DFT results

HSE06+D3(BJ) predicts that an O dangling bond (backed by one Hf) with F in place of the O near the interface of amorphous HfO2 on monolayer WSe2 (1.3 Å into the a-HfO2 from interface 1) (remark: one site in one model; not checked against measurements) has a passivation reaction energy (negative if exothermic) exchanging atoms with F2 molecules and O2 molecules (Fermi level at mid-gap of monolayer WSe2) of -2.89 eV.

HSE06 on r2SCAN+rVV10 geometries predicts that zinc-blende-type GaN alloyed with In at a cation fraction of 41.7% (unstressed, disorder represented by a single Ga28In20N48 quasirandom cell) (remark: this method missed its lab check) has a calculated energy band gap (counting any defect levels) of 1.71 eV.

LAK on r2SCAN geometries gives the 24 Ga atoms in low-density amorphous InGaZnO4 (5.24 g/cm³) (undefected host, quenched structure no. 6) (remark: such values missed their lab check; a learned potential made the glass) an absolute gallium-71 quadrupolar coupling C_Q averaged over all gallium atoms of 15.7 MHz, a mean gallium-71 quadrupolar coupling magnitude C_Q for the 21 atoms with 4 oxygen nearest neighbours of 16.3 MHz and a mean gallium-71 quadrupolar coupling magnitude C_Q for the 3 atoms with 5 oxygen nearest neighbours of 11.8 MHz.

rev-vdW-DF2 on r2SCAN+rVV10 geometries gives K/1H-WS2 monolayer with one upper-face S monovacancy (one K atom, no substrate) (remark: not checked against measurements) a permeation barrier through the sheet from the upper side, relative to the adsorption site where the atom lands of 10.85 eV and a through-layer migration barrier for an atom landing on the lower face, relative to its landing site of 10.48 eV.

HSE06 on r2SCAN+rVV10 geometries predicts that polar orthorhombic (Pca21) HfO2 ((001) film at 0% biaxial strain, uniform polarization reversal with the polar and spacer layers swapping roles) (remark: not checked against measurements) has a switching barrier E_b of 83.2 meV per formula unit.

HSE06 hybrid DFT gives interstitial C near the interfaces of SiO2 on 4H-SiC(0001) and (000-1) (6.1 Å into the 4H-SiC from interface 2, the C face, (000-1), of 4H-SiC against SiO2, bonded to 1 C + 2 Si at charge +2, bonded to 4 Si at charge -2) (remark: one site in one model; a lower state of another sort isn't counted; the defect moves or rebonds away from this site; this method missed its lab check) a (-1/-2) charge transition level above the a-SiO2 VBM of 5.14 eV and a thermodynamic transition level (-1/-2), energy below the conduction band minimum of amorphous SiO2 of 2.33 eV.

r2SCAN+rVV10 predicts that the reaction HfCp(NMe2)3 → C11H22HfN3* + H* (by C-H scission; HfCp(NMe2)3 = (cyclopentadienyl)tris(dimethylamido)hafnium) at a full inhibitor layer of N,N-dimethylaniline (bound by PhNMe2 → C8H10N* + ½ H2; 1.9 per nm²) on bare Ru(0001) surface (supercell area of 1.57 nm²) has a transition-state C–H distance (reacting atoms) of 2.03 Å, a transition-state H–Ru distance (reacting atoms) of 1.71 Å and a transition-state C–Ru distance (reacting atoms) of 3.05 Å.

r2SCAN+rVV10 gives Dy-doped monoclinic Hf0.5Zr0.5O2 (P21/c) with Dy on 18.8% of cation sites and charge-compensating vacancies on 4.69% of O sites (unstressed, disorder represented by a single Hf13Zr13Dy6O61 quasirandom cell) a β angle of 98.5 ° and a cell volume divided by the number of cation sites of 35.70 Å^3.

r2SCAN ΔSCF on HSE06 geometries predicts that a Si atom (bonded to 1 F at 1.60 Å and 3 Si at 2.34 to 2.40 Å; bonded to the added F; 1.4 Å into the Si from the interface) at a Si dangling bond (backed by three Si) with added F (charge 0; 0.6 Å into the Si from the interface) in a stack of nitrided SiO2 film on the Si(001) substrate (remark: atoms' shifts narrowly missed their lab check; one small model of the interface; the frozen core made Si's shifts 12% too large in test molecules) has a Si 2p XPS chemical shift from the mean binding energy inside the defect-free silicon of 1.13 eV.

r2SCAN meta-GGA predicts that sulfur interstitial migration in NiSi (nickel monosilicide) in Pnma, orthorhombic (resting state: S_Ni + kicked-out Ni) (remark: not checked against measurements; the small cell strains the saddle, raising its energy; an unconverged hop may be higher; a lower path may have been missed) has a migration energy for three-dimensional diffusion excluding zero-point energy of 1.56 eV and a ZPE-corrected migration barrier for 3D diffusion of 1.56 eV.

HSE06 hybrid DFT predicts that silicon atom replacing gallium in a free-standing GaS monolayer (remark: such values missed their lab check) has a trap level E_t − E_v (+1/0) of 2.47 eV, a trap depth E_c − E_t (+1/0) of 0.77 eV, a CTL (+1/0) w.r.t. vacuum of -4.31 eV, a trap level E_t − E_v (0/-1) of 2.61 eV, a trap depth E_c − E_t (0/-1) of 0.62 eV and a CTL (0/-1) w.r.t. vacuum of -4.16 eV.

harmonic transition-state theory on rev-vdW-DF2 gives the splitting of surface-bound SiOC(CH3)(CHC(CH3)(O)) into surface-bound acac and one Si adatom on the (111) face of Rh (acac: acetylacetonate) (remark: this method missed its lab check on barriers) a log10 of the forward rate constant in s⁻¹ at 200 °C of 5.4, a log10 of the forward rate constant in s⁻¹ at 300 °C of 6.8, a log10 of the forward rate constant in s⁻¹ at 400 °C of 7.8 and a log10(k_rev/s⁻¹) at 300 °C, per site at unit coverages of 9.3.